tetragonal AlB$_2$N$_2$P (I-4m2) by SevenNet-0 (machine-learned potential) (remark: doubtful: it relaxed to a cell whose proportions differ from the given one's by over 8%) -> formation energy -0.61 eV/atom